vdW-DF2 predicts that orthorhombic CdAl2Ag3Ba3Ge6 (space group F222) has a DOS within ~0.4 eV of EF of 0.277 states/eV per atom.

r2SCAN+rVV10+SOC predicts that a neutral carbon vacancy defect (site 7 of 7) in monoclinic TiNb2Ta4C7 (space group Cm) (cell size N_atoms = 42) has a DOS within ~0.4 eV of EF of 0.336 states/eV per atom.

SOGGA gives monoclinic Zr7C3N4 (space group Cm) a DOS within ~0.4 eV of EF of 0.242 states/eV per atom.

HSE06 gives a silver atom occupying a gold lattice site (site 2 of 3) in tetragonal Al3ZnAu4Sr2 (space group P-4m2) (x_Ag = 5%) a DOS within ~0.4 eV of EF of 0.413 states/eV per atom.

r2SCAN predicts that neutral carbon on the aluminum site in trigonal Al2WTa5C4 (space group P-3m1) (cell size N_atoms = 48) has a DOS within ~0.4 eV of EF of 0.285 states/eV per atom.

rev-vdW-DF2 gives trigonal MnSeF (space group P3m1) a DOS within ~0.4 eV of EF of 0.407 states/eV per atom, a spin polarization near the Fermi level of 69.51 % and a largest on-site spin moment of 3.892 μB.

r2SCAN gives tetragonal Au (space group I4/mmm) a DOS within ~0.4 eV of EF of 0.265 states/eV per atom.

PBEsol gives CoPt7 (space group Fm-3m) a DOS within ~0.4 eV of EF of 1.336 states/eV per atom, a spin polarization near the Fermi level of -31.42 % and a largest on-site spin moment of 2.112 μB.

PBEsol gives neutral yttrium on the gallium site in trigonal Al3Ga2CuY3 (space group P31m) (cell size N_atoms = 27) a DOS within ~0.4 eV of EF of 0.487 states/eV per atom.

r2SCAN+rVV10 gives monoclinic Ti2NbTeSe5 (space group Cm) a DOS within ~0.4 eV of EF of 0.474 states/eV per atom and a ΔH_mix relative to NbTi2Te6 (C2/m) and NbTi2Se6 (C2/m) of 3.992 meV/atom.

r2SCAN predicts that a neutral copper vacancy defect in rhombohedral CuRh2Sr3 (space group R-3c) (cell size N_atoms = 24) has a DOS within ~0.4 eV of EF of 0.617 states/eV per atom.

r2SCAN predicts that a germanium atom occupying an antimony lattice site in hexagonal RuZr5Sb3 (space group P63/mcm) (1 out of 12) has a DOS within ~0.4 eV of EF of 0.653 states/eV per atom.

r2SCAN+SOC gives an antimony atom occupying a phosphorus lattice site in tetragonal Pd2CoFeP2 (space group P-4m2) (1 out of 8) a DOS within ~0.4 eV of EF of 0.581 states/eV per atom.

HSE06 gives rhombohedral Sn12Au11PtSb12 (space group R3) a DOS within ~0.4 eV of EF of 0.412 states/eV per atom.

r2SCAN predicts that a tin atom occupying a germanium lattice site in D03 Fe3Ge (1 out of 8) has a DOS within ~0.4 eV of EF of 0.787 states/eV per atom, a spin polarization near the Fermi level of -52.19 %, a total magnetization of the cell of 58.03 μB and a largest on-site spin moment of 2.743 μB.

r2SCAN predicts that rhombohedral CoPtO2 (space group R-3m) has a DOS within ~0.4 eV of EF of 0.159 states/eV per atom.